Ga2Al4N5P (P3m1), +2.25% biaxial strain in the (11-20) plane; r²SCAN; wavenumber of the lowest-lying optical phonon at the Brillouin zone centre (negative if imaginary): 75.40 cm⁻¹
Hf2Mn3Ir (R-3m); HSEsol (remark: not the ground state); total magnetic moment per atom: 1.38 μ_B/atom
PbSi6C7 (I-4m2, no. 119); HSE; calculated band gap: 1.52 eV
Ta4Zr (P-1); BEEF-vdW; volume per atom: 19.3 Å3/atom
orthorhombic InVO4, +0.75% biaxial strain in the (100) plane; GGA-PBEsol; energy difference ΔE with respect to the unstrained lattice: 0.527 meV atom⁻¹; average of the two in-plane principal stresses (tension taken as positive): 0.828 GPa
LuPd2Si2 (I4/mmm); MS2; near-Fermi-level density of states (DOS, window half-width ≈ 0.2 eV): 0.501 states/eV per atom
MoRu3 (P6_3/mmc, no. 194); MACE-MPA-0 (machine-learned potential); wavenumber of the lowest-lying optical phonon at the Brillouin zone centre (negative if imaginary): 112.0 cm⁻¹
NiZnAl (Pmmm, no. 47); SevenNet-0 (machine-learned potential) (remark: doubtful: it relaxed to a cell whose proportions differ from the given one's by over 8%); wavenumber of the lowest-lying optical phonon at the Brillouin zone centre (negative if imaginary): 87.52 cm⁻¹
MgCdZn4Se4STe (P1, no. 1); SCAN; electron effective mass: 0.14 m₀
Zr2Cu3In2 (R-3m, no. 166); r²SCAN; enthalpy of formation: -0.11 eV atom⁻¹
CsInTe2 (I-4m2, no. 119); GGA-PBEsol; stiffness matrix element C13: 15.43 GPa; stiffness matrix element C33: 32.38 GPa; stiffness matrix element C44: 13.22 GPa; VRH Poisson's ratio: 0.271; longitudinal wave speed cL in a polycrystal: 2.716 km/s; transverse sound velocity vt of the polycrystalline aggregate: 1.523 km/s
MgCdHgS3 (Cm, no. 8); GGA-PBEsol; electron effective mass: 0.14 m₀
Al6AsPS4 (C2/m, no. 12); SOGGA11; enthalpy of formation: -0.67 eV atom⁻¹
Zr2GaSb3 (P-4m2, no. 115), +3.6% shear strain between [100] and [001]; r2SCAN-L; near-Fermi-level density of states (DOS, window half-width ≈ 0.2 eV): 0.375 states/eV per atom; energy difference ΔE with respect to the unstrained lattice: 4.795 meV atom⁻¹; shear stress component: 1.890 GPa
Mo2NiGa (F-43m, no. 216); DFT-LDA; near-Fermi-level density of states (DOS, window half-width ≈ 0.2 eV): 0.971 states/eV per atom; average band velocity magnitude at EF: 2.700 10⁵ m/s; stiffness matrix element C11: 230.6 GPa; stiffness matrix element C12: 237.8 GPa; stiffness matrix element C44: 51.34 GPa
GaAlInBP4 (Pm, no. 6); GGA-PBEsol; calculated band gap: 0.48 eV
Mg6Ag2Pd (P-3m1, no. 164); r2SCAN+SOC; enthalpy of formation: -0.25 eV atom⁻¹
YCoSi (P4/nmm, no. 129); r2SCAN+rVV10; total magnetic moment per atom: 0.09 μ_B/atom
Sr4MgTe5 (R-3m, no. 166); r²SCAN; volume per atom: 35.3 Å3/atom
ZnZr3 (P-6m2, no. 187); GGA-PBEsol; in-plane ρλ product: 10.96 10⁻¹⁶ Ω m²; ρ0 × λ (∥ c): 20.10 10⁻¹⁶ Ω m²
Ba4SSe3 (Cmmm, no. 65); r²SCAN; static εr: 12.7
Sn4PbSe5 (I4/m, no. 87), at 4 GPa; GGA-PBEsol; calculated band gap: 0.00 eV
Ti5Mo3 (P4/mmm, no. 123); r²SCAN; cell length a: 3.225 angstrom; lattice constant c: 12.52 angstrom; volumetric mass density: 6.724 g/cm3; nearest-neighbor distance averaged over all atoms: 2.683 angstrom
TiIrZnAl (F-43m, no. 216); PET-MAD-S 1.6 (machine-learned potential); shear modulus (VRH average): 50.48 GPa; VRH Young's modulus: 137.2 GPa; stiffness matrix element C11: 188.2 GPa; stiffness matrix element C12: 148.7 GPa; stiffness matrix element C44: 92.77 GPa; VRH Poisson's ratio: 0.359
GaAlB3N5 (R3m, no. 160), at 10 GPa; r²SCAN (remark: without LO-TO splitting); maximum zone-center phonon frequency (no LO-TO splitting): 1270 cm⁻¹
PbSnSSe (R3m), -3% biaxial strain in the (0001) plane, other dimensions held; HSE; calculated band gap: 0.00 eV
Ti3Mn2Fe (P4/mmm, no. 123), +3% biaxial strain in the (001) plane; LDA (VWN); calculated band gap: 0.00 eV
weberite-type La3TaO7 (Cmcm), +0.5% uniaxial strain along [100]; N12; volume per atom: 14.7 Å3/atom
In3Ga3SSe5 (Cm, no. 8); r2SCAN+D3(BJ); calculated band gap: 1.15 eV
Cs3RbCu2As2 (Pm); r2SCAN+D3(BJ) (remark: doubtful: it includes the strain energy of another functional's geometry); enthalpy of formation: -0.41 eV atom⁻¹
MgCdPbSiPAs3 (P1, no. 1); LAK; mh* (harmonic average over directions): 0.162 m₀
Zn2SO (P-4m2, no. 115); r²SCAN (remark: doubtful: the cell and its end members may not have kept one structure); energy relative to the composition-weighted average of ZnS and ZnO in their F-43m forms: 107.1 meV atom⁻¹